Formula, Symmetry, System, Functional, ΔEf [eV]
monoclinic Pb3SSe2, P2_1/m, "neutral V_Se (site 1 of 2), 24-site supercell, all Δμ = 0 relative to the elemental phases", GGA-PBEsol, 2.20
trigonal Be2Zn4SSe5, P3m1, "neutral Be_Zn (site 1 of 4), 48-site supercell, all Δμ = 0 relative to the elemental phases", HSE, -0.14